Simulation summary

Ge-doped monoclinic ZrO2 (P21/c) with 12.5% of cation sites substituted, fully relaxed, single Zr28Ge4O64 SQS by DFT (PBEsol) (remark: not checked against measurements; the monoclinic phase is strongly distorted) -> shortest axis of the pseudocubic unit cell 5.097 Å, middle pseudocubic lattice parameter 5.126 Å, longest edge of the pseudocubic cell 5.343 Å
undoped tetragonal Hf0.5Zr0.5O2 (P42/nmc) with charge-uncompensated vacancies on 3.12% of O sites, εxx = εyy = 0% referred to the polar phase's (111) plane, this phase's own lowest-energy orientation, one SQS realization, Hf16Zr16O62 by r2SCAN+rVV10 (remark: not checked against measurements) -> shortest axis of the pseudocubic unit cell 5.057 Å, middle pseudocubic lattice parameter 5.057 Å, longest edge of the pseudocubic cell 5.186 Å
Hf0.5Zr0.5O2 (T phase, P42/nmc symmetry), εxx = εyy = -1% referred to the polar phase's (111) plane, this phase's own lowest-energy orientation, one SQS realization, Hf16Zr16O64 by r2SCAN+rVV10 (remark: not checked against measurements) -> shortest axis of the pseudocubic unit cell 5.050 Å, middle pseudocubic lattice parameter 5.053 Å, longest edge of the pseudocubic cell 5.190 Å
t-ZrO2:Bi (P42/nmc) with 18.8% Bi on the cation sublattice and 4.69% charge-compensating V_O on the O sublattice, fully relaxed, single Zr26Bi6O61 SQS by DFT (PBEsol) (remark: not checked against measurements) -> shortest axis of the pseudocubic unit cell 5.155 Å, middle pseudocubic lattice parameter 5.162 Å, longest edge of the pseudocubic cell 5.214 Å
m-HfO2 (space group P21/c) with uncompensated oxygen vacancies at 1.56% of oxygen sites, constrained to polar-phase (111) (ε_biaxial = 0%), own most stable orientation, Hf32O63 per cell by DFT (LDA) (remark: not checked against measurements; the monoclinic phase is strongly distorted) -> shortest axis of the pseudocubic unit cell 5.009 Å, middle pseudocubic lattice parameter 5.122 Å, longest edge of the pseudocubic cell 5.327 Å
Hf0.5Zr0.5O2:Y (6.25 cat%) in the monoclinic P21/c phase with compensating V_O on 1.56% of sites, εxx = εyy = +2% referred to the polar phase's (001) plane, this phase's own lowest-energy orientation, one SQS realization, Hf15Zr15Y2O63 by DFT (PBEsol) (remark: not checked against measurements) -> shortest axis of the pseudocubic unit cell 5.151 Å, middle pseudocubic lattice parameter 5.159 Å, longest edge of the pseudocubic cell 5.358 Å
monoclinic (P21/c) ZrO2 with Sc on 6.25% of the cation sites and compensating vacancies on 1.56% of the O sites, clamped to the polar phase's (001) plane at 0% biaxial strain, in its own lowest orientation, one quasi-random Zr30Sc2O63 cell by DFT (LDA) (remark: not checked against measurements) -> shortest axis of the pseudocubic unit cell 5.015 Å, middle pseudocubic lattice parameter 5.201 Å, longest edge of the pseudocubic cell 5.241 Å
ZrO2:Ga (6.25 cat%) in the monoclinic P21/c phase with compensating V_O on 1.56% of sites, εxx = εyy = +3% referred to the polar phase's (111) plane, this phase's own lowest-energy orientation, one SQS realization, Zr30Ga2O63 by DFT (r2SCAN) (remark: not checked against measurements) -> shortest axis of the pseudocubic unit cell 5.011 Å, middle pseudocubic lattice parameter 5.188 Å, longest edge of the pseudocubic cell 5.335 Å
P21/c ZrO2, lattice-matched to the polar phase's (111) plane under +1% biaxial strain, in its own preferred orientation by energy by DFT (PBEsol) (remark: not checked against measurements) -> shortest axis of the pseudocubic unit cell 4.936 Å, middle pseudocubic lattice parameter 5.089 Å, longest edge of the pseudocubic cell 5.312 Å
tetragonal (P42/nmc) HfO2 with Sr on 6.25% of the cation sites and compensating vacancies on 3.12% of the O sites, clamped to the polar phase's (111) plane at +2% biaxial strain, in its own lowest orientation, one quasi-random Hf30Sr2O62 cell by DFT (PBEsol) (remark: not checked against measurements; the tetragonal cell is distorted, and is tetragonal only on average) -> shortest axis of the pseudocubic unit cell 5.111 Å, middle pseudocubic lattice parameter 5.112 Å, longest edge of the pseudocubic cell 5.213 Å
ZrO2:Sm (12.5 cat%) in the monoclinic P21/c phase with compensating V_O on 3.12% of sites, fully relaxed, single Zr28Sm4O62 SQS by DFT (LDA) (remark: not checked against measurements) -> shortest axis of the pseudocubic unit cell 5.145 Å, middle pseudocubic lattice parameter 5.207 Å, longest edge of the pseudocubic cell 5.281 Å
non-polar orthorhombic (Pbcn) Hf0.5Zr0.5O2 with In on 12.5% of the cation sites and Ta on 12.5% of the cation sites, stress-free, one quasi-random Hf12Zr12In4Ta4O64 cell by DFT (LDA) (remark: not checked against measurements) -> shortest axis of the pseudocubic unit cell 4.906 Å, middle pseudocubic lattice parameter 5.140 Å, longest edge of the pseudocubic cell 5.623 Å